Compound, System, Theory, Remark, Bond length O-C [Å], Bond length O-Al [Å], Height above the adsorbate-free surface's top heavy atom [Å]
"Ge(100)-(2×1), with one OH and one H on each dimer, and every OH on the same side of the row", "O atom (in C4H10AlO; bonded to C and Al) of the adsorbed product of the step O-H* + AlMe2(OiPr) → O-AlMe(OiPr)* + CH4, coverage 0.78 per nm²", r2SCAN+rVV10, the product may have lower forms, 1.41, 1.73, 0.8